First-principles data

Q: What does HSE give for an O vacancy near the interface of Al2SiO5 on GaN(0001) (2.6 Å into the amorphous Al2SiO5 from interface 1, the Ga face, (0001), of GaN against Al2SiO5, at a site bonded to 2 Si) (remark: one site in one model; a nearby site is lower; a lower state of another sort isn't counted; includes a wider rearrangement of the stack; not converged with the cell's size; a lower structure may be missing; this method missed its lab check)?
A: The transition level above valence band of GaN (+2/0) is 2.38 eV, the transition level below conduction band of GaN (+2/0) is 0.83 eV, the transition level above valence band of amorphous Al2SiO5 (+2/0) is 3.21 eV and the transition level below conduction band of amorphous Al2SiO5 (+2/0) is 2.51 eV.

Task: estimate the TASK result for a Ga dangling bond with three N back-bonds and added OH near the SiO2 interface on the polar faces of GaN (0.7 Å into the GaN from interface 1, the Ga face, (0001), of GaN against SiO2) (remark: one site in one model; one charge is only metastable; a lower structure may be missing; the passivant also bonds to other atoms; its depth differs with its charge; the same calculation in HSE06 missed its lab check).
Answer: transition level above valence band of GaN (+1/0) -1.20 eV

Task: estimate the TASK result for a Ga vacancy with added H near the interface of pseudomorphic Al0.25Ga0.75N on GaN(0001) (4.2 Å into the Al0.25Ga0.75N from interface 1, the Ga face, (0001), of GaN against Al0.25Ga0.75N) (remark: one site in one model; a broken-symmetry spin state; the same calculation in HSE06 missed its lab check).
Answer: transition level above valence band of GaN (+1/0) 0.06 eV

Task: estimate the HISS result for an N vacancy decorated with 2 H atoms in the interfacial region of Si3N4 on the polar faces of GaN (1.4 Å into the GaN from interface 1, the Ga face, (0001), of GaN against Si3N4) (remark: one site in one model; one charge is only metastable; its depth differs with its charge; the same calculation in HSE06 missed its lab check).
Answer: transition level above valence band of GaN (+1/0) 4.09 eV

Task: estimate the HSE result for an N vacancy with added H and F near the interface of Al2O3 on GaN(0001) (1.5 Å into the GaN from interface 1, the Ga face, (0001), of GaN against Al2O3) (remark: one site in one model; one charge is only metastable; includes a wider rearrangement of the stack; an unsure charge correction; this method missed its lab check).
Answer: transition level above valence band of GaN (-1/-3) 3.67 eV and transition level above valence band of GaN (-2/-3) 3.60 eV

Task: estimate the HISS result for an O vacancy near the interface of HfO2 on GaN(0001) (3.5 Å into the amorphous HfO2 from interface 2, the N face, (000-1), of GaN against HfO2, at a site bonded to 4 Hf) (remark: one site in one model; a metastable level in HSE06; the same calculation in HSE06 missed its lab check).
Answer: transition level above valence band of GaN (+1/0) 3.78 eV

Task: estimate the TASK result for Ga vacancy near the pseudomorphic Al0.5Ga0.5N/GaN(0001) interface (6.2 Å into the GaN from interface 1, the Ga face, (0001), of GaN against Al0.5Ga0.5N, at a site bonded to 4 N) (remark: one site in one model; the same calculation in HSE06 missed its lab check).
Answer: transition level above valence band of GaN (0/-1) 0.86 eV, transition level above valence band of GaN (-1/-2) 1.31 eV and transition level above valence band of GaN (-2/-3) 1.74 eV